First-principles data

compound, space group, theory, remark, energy relative to the ordered P-4m2 structure [meV per atom]
cubic Al1 In1 Sb2, "F-43m, No. 216", HSE06, doubtful: it includes the strain energy of another functional's geometry, 7.877